Simulation summary

DFT-PBEsol run on BaCaGeS4 (P21/m), Cl substituting for S (site 1 of 3), 1 in 16 finished: substitutional energy = 0.19 eV
MS1 run on MgY2Cu2 (P4/mbm), neutral Y interstitial, 30-atom cell finished: density of states N(E) averaged over approximately EF ± 0.4 eV = 0.707 states/eV per atom
DFT-PBEsol run on Cd3Hg2S4Se (I-4m2), (100)-oriented surface, 4.2 Å film finished: IP = 5.51 eV
DFT-HSE06 run on Sn2Ge3S2Se3 (Cm), (010) surface, 4.0 Å film (remark: doubtful: it includes the strain energy of another functional's geometry) finished: E_surf = 0.03 J/m2
DFT-PBEsol run on Ce2SeF4 (R-3m), (10-11)-oriented surface, 7.0 Å film finished: work function φ = 4.82 eV
DFT-PBEsol run on Ta5Nb2MoC8 (C2/m), W substituting for Nb, 1 in 4 finished: density of states N(E) averaged over approximately EF ± 0.4 eV = 0.335 states/eV per atom
MACE-MPA-0 (machine-learned potential) run on BaPdCuGa (R3m) finished: GH = 18.96 GPa, VRH Young's modulus = 49.74 GPa, C11 = 94.04 GPa, C12 = 45.25 GPa, C13 = 14.75 GPa, C33 = 71.69 GPa
DFT-r2SCAN run on Pb3Sn2S4Se (C2), Cu_Pb (site 3 of 3), 1 in 15 finished: lattice constant a = 7.280 angstrom, b lattice parameter = 21.28 angstrom, cell length c = 4.225 angstrom, mean distance between the dopant and its 6 nearest neighbours = 2.938 angstrom, atomic volume change ΔΩ/Ω0 = 1.316 %
HSE03 run on Ti4Ru (R-3m), (10-10)-oriented surface, 6.4 Å film finished: density of states N(E) averaged over approximately EF ± 0.2 eV = 0.926 states/eV per atom
DFT-HSE06 run on NbRh (P4/mmm), (101)-oriented surface, 11.4 Å film (remark: doubtful: the cells may differ in a second way, such as a distortion that only some of them made, so their differences needn't come from the stated change) finished: density of states N(E) averaged over approximately EF ± 0.2 eV = 0.529 states/eV per atom
DFT-HSE06 run on Sr2Zn3InAl4 (P-4m2), neutral Al vacancy (site 1 of 3), 30-atom cell finished: density of states N(E) averaged over approximately EF ± 0.4 eV = 0.320 states/eV per atom
rMS-RPBEl run on Si5CGe4 (P1), P_Ge (site 4 of 4), 1 in 12 (remark: doubtful: it includes the strain energy of another functional's geometry) finished: substitutional energy = -0.10 eV